First-principles data

* the second transition state in the aqueous cleavage of the Si-N bond of Si(NH2)2F-NHSiH3 (a cluster model of silicon nitride) by H3PO4, 1 further explicit water, etchant at 1 mol/L, associative path; at this point: 2 H transfers: ωB97M-V/SMD//B3LYP-D4 Wiberg bond index of the Si–N bond to the leaving group 0.81, partial charge on the central Si from IAO population analysis 1.83 e, IAO partial charge of the leaving nitrogen atom -1.18 e
* third transition state in the aqueous cleavage of the Si-N bond of Si(NHSiH3)(NH2)2-NH2 (a cluster model of silicon nitride) by F⁻, 3 further explicit waters, etchant at 1 mol/L, associative path; at this point: Si-N breaks: ωB97M-V/SMD//B3LYP-D4 Wiberg bond index of the Si–N bond to the leaving group 0.12, partial charge on the central Si from IAO population analysis 1.81 e, IAO partial charge of the leaving nitrogen atom -0.84 e
* first intermediate in the aqueous cleavage of the Si-N bond of Si(NH2)2F-NHSiH3 (a cluster model of silicon nitride) by water, 3 further explicit waters, in pure water, associative path; at this point: adduct: ωB97M-V/SMD//B3LYP-D4 Wiberg bond index of the Si–N bond to the leaving group 0.76, partial charge on the central Si from IAO population analysis 1.80 e, IAO partial charge of the leaving nitrogen atom -1.19 e, bond order (Wiberg) of the new Si–O linkage 0.32
* eighth transition state in the aqueous cleavage of the Si-N bond of Si(NH2)2(OH)-N(SiH3)2 (a cluster model of silicon nitride) by water (helped by H3PO4), 3 further explicit waters, etchant at 1 mol/L, associative path; at this point: H transfer: ωB97M-V/SMD//B3LYP-D4 Wiberg bond index of the Si–N bond to the leaving group 0.58, partial charge on the central Si from IAO population analysis 1.74 e, IAO partial charge of the leaving nitrogen atom -1.32 e